wurtzite boron monoarsenide (P6₃mc, No. 186); DFT (LDA); direction-averaged optical dielectric constant: 9.683
HfGeO4 (P-4m2); DFT-PBE (remark: doubtful); direction-averaged optical dielectric constant: 5.864; n∞ (orientational average): 2.421
cadmium(II) selenide (F4̄3m, No. 216), using the CdS cell parameters; DFT-PBEsol (remark: doubtful); direction-averaged optical dielectric constant: 8.104; n∞ (orientational average): 2.847; vs observed: unstrained CdSe (P63mc): electronic permittivity = 6.4; unstrained CdSe (phase not stated): refractive index = 2.45 (over 1-8 um)
LuNiP (F4̄3m, No. 216); DFT-PBEsol (remark: doubtful); direction-averaged optical dielectric constant: 17.26; n∞ (orientational average): 4.155